Computed values

According to r²SCAN+rVV10, zinc-blende gallium bismide has a magnetization M of 0.00 μB per atom. According to r²SCAN, Ce2Co15Ni2 in #166 has a magnetization M of 1.27 μB per atom. At the r²SCAN+rVV10 level, Al2Ge4O12 in #2 shows a magnetization M of 0.00 μB per atom. At the r²SCAN level, anosovite-type tritantalum pentanitride shows a magnetization M of 0.00 μB per atom. At the r²SCAN+rVV10 level, SeTeY in #12 shows a magnetization M of 0.00 μB per atom. According to HSE06+D3, CdZn3S4 in I-42m has a magnetization M of 0.00 μB per atom. At the r²SCAN level, C2NbTa2 in #15 shows a magnetization M of 0.00 μB per atom. At the r²SCAN level, InNSm3 in #221 (remark: 4f moments left out) shows a magnetization M of 0.00 μB per atom. At the r²SCAN level, HfO8Se2 in #62 shows a magnetization M of 0.00 μB per atom. At the r²SCAN+rVV10 level, Br6CaCs2Tl in #225 shows a magnetization M of 0.00 μB per atom. According to r²SCAN+rVV10, Nd2Ni2In in P4/mbm (remark: 4f moments left out) has a magnetization M of 0.00 μB per atom. At the r²SCAN level, Li4Lu2O5 in #65 shows a magnetization M of 0.00 μB per atom.